With r²SCAN+rVV10, we obtain for tetrakis(dimethylamido)hafnium adsorbed on a full inhibitor layer of bis(dimethylamino)dimethylsilane (bound by SiMe2(NMe2)2 + H* → SiC4H12N* + C2H7N; 2.3 per nm²), less one molecule per cell, on hydroxylated (-111) surface of monoclinic ZrO2, with 4.5 bridging OH groups per nm² (surface cell area 1.33 nm²) a d_min(N_molecule–Zr_surface) of 2.46 Å, a d_min(Hf_molecule–O_surface) of 2.28 Å, a h(Hf) of the precursor above the uppermost heavy atom of the unperturbed layer of -0.8 Å and a net Bader charge on the adsorbed molecule of 0.05 e.